DFT results

Sn2Si3C4Ge (P3m1), +1% uniaxial strain along [11-20], other dimensions held
functional: LDA+SOC
DOS within ~0.2 eV of EF: 0.103 states/eV per atom

CuPt-type PdAg
functional: HISS
DOS within ~0.2 eV of EF: 0.298 states/eV per atom
mean Fermi velocity ⟨vF⟩: 9.010 10⁵ m/s

rhombohedral In4GaN2Sb3 (R3m)
functional: DFT (PBEsol)
remark: doubtful
DOS within ~0.2 eV of EF: 0.244 states/eV per atom

orthorhombic Ta2CoP (Amm2)
functional: HSE06 hybrid DFT
DOS within ~0.2 eV of EF: 0.697 states/eV per atom
mean Fermi velocity ⟨vF⟩: 3.554 10⁵ m/s

hexagonal ZrNiAl (P63/mmc)
functional: SCAN+rVV10
DOS within ~0.2 eV of EF: 0.493 states/eV per atom

Nb5CN4 (P-6m2)
functional: DFT-LDA
DOS within ~0.2 eV of EF: 0.311 states/eV per atom

trigonal SrCaAu2Ga2 (P-3m1)
functional: LAK
DOS within ~0.2 eV of EF: 0.478 states/eV per atom

cubic Hf2MoCu (Fm-3m), in the Hf2MoPd lattice
functional: sX-LDA
DOS within ~0.2 eV of EF: 0.572 states/eV per atom
mean Fermi velocity ⟨vF⟩: 4.997 10⁵ m/s

hexagonal vanadium disilicide, under biaxial strain of +2% in the (11-20) plane, other dimensions fixed
functional: HSE06 hybrid DFT
DOS within ~0.2 eV of EF: 0.389 states/eV per atom
strain energy Es: 15.82 meV per atom
average in-plane stress (σxx + σyy)/2 (tensile > 0): 9.725 GPa

dhcp palladium, uniaxial strain ∥ [11-20]: -0.8%
functional: DFT-LDA
DOS within ~0.2 eV of EF: 2.198 states/eV per atom
mean Fermi velocity ⟨vF⟩: 2.358 10⁵ m/s

monoclinic Hf2VCN2 (Cm)
functional: DFT-LDA
DOS within ~0.2 eV of EF: 0.698 states/eV per atom

CdY3C (Pm-3m)
functional: DFT-LDA
remark: doubtful: the average over energy may be far from the value at the Fermi level itself, and can even change the other way
DOS within ~0.2 eV of EF: 1.406 states/eV per atom

tetragonal Hf4PtPd (P4/mmm), uniaxial strain ∥ [001]: +2.4%
functional: r²SCAN+SOC
DOS within ~0.2 eV of EF: 0.571 states/eV per atom
axial stress under uniaxial loading (tensile positive): 1.846 GPa

YHfIr2Al (I-4m2), on the lattice of YTiIr2Al
functional: DFT (PBEsol)
DOS within ~0.2 eV of EF: 0.657 states/eV per atom

orthorhombic HfZrCo2Zn (Imm2), uniaxial [010] strain of +2.25%, laterally clamped
functional: r2SCAN meta-GGA
DOS within ~0.2 eV of EF: 0.847 states/eV per atom
strain energy Es: 6.330 meV per atom
axial stress under uniaxial loading (tensile positive): 5.702 GPa

NiSn4 (I4/mmm), +2.4% biaxial strain in the (001) plane, other dimensions held
functional: SCAN
DOS within ~0.2 eV of EF: 0.491 states/eV per atom

tetragonal Nb4Mo (I4/m), -0.5% biaxial strain parallel to (001)
functional: HSEsol
DOS within ~0.2 eV of EF: 0.964 states/eV per atom

NbS2 (R-3m), at 0.5 GPa
functional: GFN1-xTB (tight binding)
DOS within ~0.2 eV of EF: 1.069 states/eV per atom
mean Fermi velocity ⟨vF⟩: 2.003 10⁵ m/s

tetragonal BaPdGe3 (I4mm), at a pressure of 1 GPa
functional: DFT (PBEsol)
DOS within ~0.2 eV of EF: 0.377 states/eV per atom

trigonal BaSrPt2As2 (P-3m1)
functional: r2SCAN meta-GGA
DOS within ~0.2 eV of EF: 0.651 states/eV per atom
orientationally averaged unscreened plasma frequency: 4.559 eV
intraband plasma energy for polarisation parallel to the basal plane: 5.507 eV
Drude ħω_p (c-axis component): 1.302 eV
ρ × λ (directional average): 15.22 10⁻¹⁶ Ω m²
ρλ figure of merit for basal-plane transport: 10.98 10⁻¹⁶ Ω m²

Sr2Al3Ge (R-3m)
functional: DFT-LDA
DOS within ~0.2 eV of EF: 0.446 states/eV per atom

Al4N3P (P3m1)
functional: DFT-LDA
DOS within ~0.2 eV of EF: 0.068 states/eV per atom

EuAg2GaGe (I4mm)
functional: LDA+U
DOS within ~0.2 eV of EF: 0.403 states/eV per atom
near-EF spin polarization: -2.29 %
largest local spin magnetic moment μ_spin: 6.725 μ_B

orthorhombic TiW2 (Cmme)
functional: HSE06 hybrid DFT
DOS within ~0.2 eV of EF: 0.746 states/eV per atom